With r²SCAN+rVV10, we obtain for F-43m GaP(110) on Cc Ga2Se3(010) a work of separation of 1.38 J/m², a shortest distance across of 2.32 Å and an interface dipole of 0.527 eV.

Calculations on a mercuric iodide (001)/aluminum fluoride (01-12) stack with r²SCAN+rVV10 yield a work of separation of 0.121 J/m², a shortest distance across of 2.98 Å and an interface dipole of -0.178 eV.

With r²SCAN+rVV10, we obtain for a cubic lanthanum aluminate (110)/gadolinium scandate (100) stack a work of separation of 3.35 J/m², a shortest distance across of 1.91 Å and an interface dipole of 0.223 eV.

With r²SCAN+rVV10, we obtain for a Cu2SnTe3(010)/hexagonal carbon(0001) stack, lattice match 2 a work of separation of 0.230 J/m², a shortest distance across of 3.56 Å and a contact potential of 0.174 eV.

Calculations on a scandium nitride (100)/Na3OCl(100) stack with r²SCAN+rVV10 yield a work of separation of 1.48 J/m², a shortest distance across of 2.19 Å and an interface dipole of 1.69 eV.

With r²SCAN+rVV10, we obtain for an yttrium pyrogermanate (100)/lanthanum oxyselenide (0001) stack a work of separation of 1.58 J/m², a shortest distance across of 2.14 Å and an interface dipole of 1.59 eV.

With r²SCAN+rVV10, we obtain for a zinc diselenide (110)/hexagonal molybdenum ditelluride (0001) stack a work of separation of 0.313 J/m², a shortest distance across of 3.03 Å and an interface dipole of 0.337 eV.

With r²SCAN+rVV10, we obtain for a NaInSe2(10-14)/zinc orthostannate (100) [spinel (110)] stack, lattice match 2 a work of separation of 1.15 J/m², a shortest distance across of 2.26 Å and an interface dipole of 0.211 eV.

With r²SCAN+rVV10, we obtain for a hexagonal niobium nitride (10-10)/CuScS2(11-20) stack (remark: this method failed a lab check: work of separation) a work of separation of 0.821 J/m².

With r²SCAN+rVV10, we obtain for R3m MoS2(0001) on P213 ZrOS(110) a work of separation of 0.286 J/m², a shortest distance across of 3.06 Å and an interface dipole of -0.126 eV.

With r²SCAN+rVV10, we obtain for a barium oxide (100)/InGaP2(001) [zincblende (100)] stack, lattice match 2 a work of separation of 1.24 J/m², a shortest distance across of 1.89 Å and an interface dipole of -2.93 eV.

With r²SCAN+rVV10, we obtain for Fm-3m Mg2Si(111) on Fm-3m CaF2(111) a work of separation of 0.464 J/m², a shortest distance across of 2.05 Å and an interface dipole of 1.15 eV.

With r²SCAN+rVV10, we obtain for the copper(111)/Sr-terminated strontium hafnate (101) interface (remark: this method failed a lab check: a work of adhesion's change between two substrates) a work of separation of 1.02 J/m², a work of adhesion (at most twice the metal's surface energy) of 1.02 J/m² and a contact angle of 117 degrees.

With r²SCAN+rVV10, we obtain for I4/mmm VNi3(001) on I4/mmm MoSi2(001), fit 2 a work of separation of 4.79 J/m², a shortest distance across of 2.18 Å and a contact potential of 0.229 eV.

Calculations on R-3m RbTmO2(10-11) on I-42d CuGaSe2(110) with r²SCAN+rVV10 yield a work of separation of 1.10 J/m², a shortest distance across of 1.84 Å and an interface dipole of -3.44 eV.

With r²SCAN+rVV10, we obtain for a dirhodium phosphide (110)/Co2MnSi(110) stack a work of separation of 4.45 J/m², a shortest distance across of 2.34 Å and a contact potential of 0.0888 eV.

Calculations on the BiTeI homobilayer with r²SCAN+rVV10 yield a work of separation of 0.226 J/m², a shear stiffness of 10.7 GPa/nm and a gap between the layers' outermost nuclei of 3.27 Å.

Calculations on a ZrPtGe(100)/lithium zinc phosphide (110) stack with r²SCAN+rVV10 (remark: this method failed a lab check: work of separation) yield a work of separation of 2.30 J/m².

With r²SCAN+rVV10, we obtain for a molybdenum trioxide (100)/SrN2O6(100) stack a work of separation of 0.209 J/m², a shortest distance across of 2.51 Å and an interface dipole of -0.790 eV.

Calculations on R3m BaTiO3(11-20) on Pnnm PtO2(010), fit 3 with r²SCAN+rVV10 yield a work of separation of 1.69 J/m², a shortest distance across of 2.00 Å and an interface dipole of -1.96 eV.

With r²SCAN+rVV10, we obtain for P63/mmc Ti3Al(0001) on Fd-3m Si(111) (remark: this method failed a lab check: work of separation) a work of separation of 3.55 J/m².

Calculations on Fm-3m Ar(100) on Pm-3m BaSnO3(100) with r²SCAN+rVV10 yield a work of separation of 0.162 J/m², a shortest distance across of 3.33 Å and an interface dipole of -0.169 eV.

Calculations on the nickel(111)/sodium fluoride (001) interface with r²SCAN+rVV10 (remark: this method failed a lab check: a work of adhesion's change between two substrates) yield a work of separation of 0.420 J/m², a work of adhesion (at most twice the metal's surface energy) of 0.418 J/m² and a contact angle of 146 degrees.

Calculations on a MgCu2(111)/Ca3BN3(110) stack with r²SCAN+rVV10 (remark: this method failed a lab check: work of separation) yield a work of separation of 1.60 J/m².